Simulation summary

amorphous indium gallium zinc oxide with an atomic ratio of In:Ga:Zn = 2:1:2, In atom (neighbours O at 2.00, 2.06, 2.08 and 2.12 Å; nearest metal Ga at 3.15 Å; 2.1 Å from the defect) at an O vacancy (charge +2; the missing O was bonded to 3 In and 1 Zn; nearest metals In at 2.1 Å, Zn at 2.1 Å, In at 2.3 Å, In at 2.7 Å and In at 3.3 Å) / LAK ΔSCF on r²SCAN geometries (remark: not checked against measurements; a learned potential made the glass; without the cell's charged background, about 0.2 eV higher per unit of positive charge) / EB(In 3d) − ⟨EB(In 3d, defect-free film)⟩ 0.55 eV
wet-etch step in which aqueous F⁻ breaks the Si-Cl bond of Si(SiH3)3-Cl (a model cluster for silicon previously etched with a halogen), 2 additional explicit H₂O, etchant at 1 mol L⁻¹, associative reaction path / r²SCAN-D4/SMD//B3LYP-D4 (remark: this method missed its lab check; the change with temperature is unreliable; rough, as its top isn't a saddle) / lg(k/s⁻¹) per bond from Eyring theory at 80 °C and c(etchant) = 1 mol/L 6.9
RuAl in Pm-3m, free-standing [111] nanowire (d = 0.81 nm), wire stoichiometry Al10Ru10, 20 atoms in the 1D unit cell / RPBE on rescaled r²SCAN geometries (remark: functionals differ widely on its moments) / largest local magnetic moment on any atom 0.27 Bohr magnetons / lowest site magnetic moment (largest moment taken as positive) -0.27 Bohr magnetons / net magnetic moment per 20-atom cell (sum of atomic moments) 0.01 Bohr magnetons
a-InGaZnO4, O atom (bonded to 2 Ga and 2 Zn; 2.83 Å from the defect) at interstitial H (charge -1; as H on metal; nearest metals Zn at 1.7 Å, Ga at 1.8 Å, Zn at 2.7 Å, Ga at 2.9 Å and Zn at 3.0 Å) / r2SCAN meta-GGA (remark: not checked against measurements; a learned potential made the glass; usually not the lowest form at this charge; without the cell's charged background, about 0.2 eV higher per unit of positive charge; with the core hole its sign may differ) / O 1s binding energy shift in the initial-state approximation, relative to the O mean in the pristine film -0.24 eV / defect-induced initial-state shift in the O 1s binding energy of the same atom -0.07 eV
amorphous indium gallium zinc oxide with an atomic ratio of In:Ga:Zn = 10:1:1, O atom (neighbours In at 2.06 Å (which has 5 O), In at 2.08 Å (6 O), In at 2.18 Å (5 O)), melt-quench model no. 3, without defects, 1 eV smearing, energy calibration from the experimental ZnO peak position / r²SCAN with a full core hole (remark: such values missed their lab check; a learned potential made the glass) / photon energy at which the O K-edge absorption cross section first reaches 0.25 Mb 531.19 eV / O K-edge absorption centroid position in the 528–548 eV window 538.24 eV / O K-edge XAS peak position (1st of 4 peaks) 533.0 eV / hν at the 2nd of 4 O K-edge absorption maxima 535.9 eV / position of the 3rd of 4 oxygen K-edge X-ray absorption peaks 542.3 eV / location of the 4th of 4 maxima in the O K-edge absorption cross-section 544.6 eV
adsorbate-free W (110) facet, C atom (in C10H10Hf; bonded to H and 2 C, and to 2 W of the surface; one of 2 alike) of reacted HfCp2Me2 (split into C10H10Hf (on W) and 2 × CH3 (on W)), areal coverage of 0.88 per square nanometer / RPBE ΔSCF on r²SCAN+rVV10 geometries (remark: not checked against measurements; other products may be lower) / core-level C 1s binding-energy shift (relative to C bonded to H, 2 C and Hf in gaseous HfCp2Me2, after adding the adsorbate-free surface's work function) -0.74 eV
4H-SiC in P63mc, F_C, 4H polytype, hexagonal (h) C site, neutral, 1 unpaired electron, F relaxed off the site, 1e20 defects/cm³, averaged over directions / r²SCAN + T-matrix and Boltzmann transport (remark: this method missed its lab check; leaves out scattering by the defect's spin or reorientation; may not be converged in the phonon mesh; rough, as a distortion around the defect is nearly unstable) / lattice thermal conductivity reduction at 300 K 65 % / excess thermal resistivity at 300 K 4.2 m K/kW
gas-phase dissociative ionization e⁻ + SiCl3(Me-amd) → SiCl2(Me-amd) + Cl⁺ + 2 e⁻, Me-amd: N,N'-dimethylacetamidinato / ωB97M-V//ωB97X-D3(BJ) (remark: not checked against measurements) / thermodynamic threshold energy at 0 K 17.69 eV
C_N defect in a freestanding h-BN monolayer / r²SCAN+rVV10 (remark: not checked against measurements) / formation energy when neutral (from graphite and N2 gas) 4.47 eV
c-Si, C_i–Sn_Si center, charge +1, spin 1/2, about Cs symmetry, nucleus: Si with 1 C at 1.78 Å and 3 Si at 2.31 to 2.65 Å, 1.78 Å from the atom with the most spin / DD-PBE0 on HSE06 geometries (remark: sensitive to the k-mesh) / net spin within the atom's Voronoi cell 0.012 electrons
a-SiO2 with an OH site density of 4.1 sites/nm², reaction O-[C4H12NSi]* + Ru(acac)3 → O-Ru(acac)2* + [C4H12NSi]acac (Ru(acac)3 = tris(acetylacetonato)ruthenium) at a full inhibitor layer of bis(dimethylamino)dimethylsilane (bound by SiMe2(NMe2)2 + H* → SiC4H12N* + C2H7N; 2.1 per nm²), supercell area of 1.45 nm² / HSE06-D3(BJ)//r²SCAN+rVV10 (remark: not checked against measurements; a higher saddle may lie on the way; one patch of a glass that a learned potential made; the slab has a lower form) / transition-state level, with the zero of energy at the separated reactants 2.90 eV
the reaction SiH4* + Br* → SiH3* + HBr* on Si-terminated C54-TiSi2(111) / r²SCAN+rVV10//rev-vdW-DF2 (remark: the same calculation in rev-vdW-DF2 missed its lab check; a pose with a barely broken bond is lower) / transition-state energy relative to the separately adsorbed reactants 0.92 eV
reaction MoH2(EtCp)2(g) + 7 HCHO(g) → Mo(s) + 7 C2H2(g) + 7 CO(g) + 10 H2(g) / CCSD(T) with measured sublimation enthalpies / ΔrH(298 K) 14.95 eV
one cadmium atom on a suspended hexagonal BN single layer with one boron monovacancy / r²SCAN+rVV10 (remark: this method missed its lab check) / E_ads at the most favorable site, referenced to the isolated atom, positive for binding 2.90 eV / energy at the penetration transition state, referenced to the free atom -1.28 eV / formation energy at the most stable site, referenced to bulk Cd -1.57 eV / energy of the penetration transition state referenced to bulk Cd 0.05 eV / energy of the most strongly bound site measured from the adatom state on the pristine sheet -2.73 eV / energy change from an adatom on the pristine sheet to the transition state for crossing the sheet -1.11 eV
Pd–O bond cleavage on electron attachment to gas-phase PdO giving O⁻ and neutral Pd / r²SCAN-D4//ωB97X-D3(BJ) (remark: not checked against measurements) / thermodynamic threshold energy at 0 K 1.48 eV
amorphous In-Ga-Zn oxide (In:Ga:Zn = 1:3:2), O atom (neighbours Ga at 1.85 Å (which has 4 O), Ga at 1.88 Å (4 O), In at 2.12 Å (5 O); 2.57 Å from the defect) at an O vacancy (charge 0; the missing O was bonded to 1 In, 1 Ga and 1 Zn; nearest metals Zn at 1.5 Å, Ga at 1.6 Å, In at 2.5 Å, Ga at 3.1 Å and Ga at 3.1 Å), 1 eV broadening, energy scale calibrated to ZnO's measured peak / r²SCAN with a full core hole (remark: such values missed their lab check; a learned potential made the glass) / location of the 5th of 5 maxima in the O K-edge absorption cross-section 547.3 eV
gaseous IrF4 / PBE0-D3(BJ) / dipole moment 0.00 D / highest occupied molecular orbital (HOMO) energy -10.01 eV / calculated HOMO-LUMO energy gap 4.21 eV / E_ZPE 23.8 kJ/mol / standard molar entropy at 298 K 332 J/(mol K) / harmonic wavenumber of the strongest infrared band 731 cm⁻¹
CH3CH2CH* → CH3CH2C* + H* on Ru(10-15) / r²SCAN+rVV10//rev-vdW-DF2 (remark: the same calculation in rev-vdW-DF2 missed its lab check) / energy barrier for the surface reaction from the adsorbed initial state 0.11 eV
CaF2-type PtGa2 / r2SCAN meta-GGA (remark: not checked against measurements) / open-sheet share of the Fermi surface area 85 % / closed hole pocket share of the Fermi surface area 15 %
monolayer Ga2Se3 in the α-In2Se3 structure, biaxial strain ε = -2%, relaxation started from a polar configuration, tetrahedrally coordinated metal below and octahedrally coordinated metal above / HSE06 on r²SCAN+rVV10 geometries (remark: not checked against measurements) / vertical electric polarisation P_2D (upwards taken as positive) -12.24 pC/m / electrostatic potential jump across the slab, top minus bottom vacuum -1.382 V
t-HfO2 (100) slab in vacuum (P42/nmc, 12 cation layers), indices in the a, b, c = 3.6, 3.6, 5.2 Å setting, adsorbate-free / r²SCAN+rVV10 (remark: not checked against measurements; it may have no barrier to the lower form; only metastable) / average net cation charge from Bader analysis in cation layer 7, counted from the termination with the higher vacuum level 2.68 e / average net cation charge from Bader analysis in cation layer 8, counted from the termination with the higher vacuum level 2.66 e / average net cation charge from Bader analysis in cation layer 9, counted from the termination with the higher vacuum level 2.67 e / average net cation charge from Bader analysis in cation layer 10, counted from the termination with the higher vacuum level 2.64 e / average net cation charge from Bader analysis in cation layer 11, counted from the termination with the higher vacuum level 2.63 e / average net cation charge from Bader analysis in cation layer 12, counted from the termination with the higher vacuum level 2.60 e
aqueous Si(NHSiH3)2(OH)-OSiH3 + H3PO4 reaction (Si–O cleavage, silicon oxynitride cluster model), 3 additional explicit H₂O, etchant at 1 mol L⁻¹, associative reaction path / ωB97M-V/SMD//B3LYP-D4 (remark: this method missed its lab check) / Int3 adduct free energy vs. free reactants (25 °C) 18.8 kJ/mol / ΔG‡ of TS4 measured from the separated reactants at 25 °C (step with 2 H transfers) 28.6 kJ/mol / free energy ΔG of the fourth reaction intermediate referenced to infinitely separated reactants (adduct, 25 °C) 6.3 kJ/mol / Gibbs energy of the fifth transition state relative to the separated reactants (Si-O breaks and H transfer, 25 °C) 59.5 kJ/mol / product-complex free energy at 25 °C, referenced to the free reactants 28.0 kJ/mol
gas-phase ion-pair formation e⁻ + Se(SiMe3)F → SeF⁻ + SiMe3⁺ + e⁻ / r²SCAN-D4//ωB97X-D3(BJ) (remark: not checked against measurements) / thermodynamic threshold energy at 0 K 7.37 eV
BaGa2H2 in P-3m1, r2SCAN-relaxed structure / LAK + Boltzmann transport with a constant mean free path (remark: not checked against measurements; its Fermi surface is small, so slight doping could change this greatly) / transverse orbital magnetoresistance Δρ/ρ at Bλ = 100 T nm (averaged over three axes) 3.8 % / transverse orbital magnetoresistance Δρ/ρ at Bλ = 1000 T nm (averaged over three axes) 200 % / longitudinal orbital MR (three-axis average, field × mean free path = 100 T nm) 0.94 % / longitudinal orbital MR (three-axis average, field × mean free path = 1000 T nm) 21 %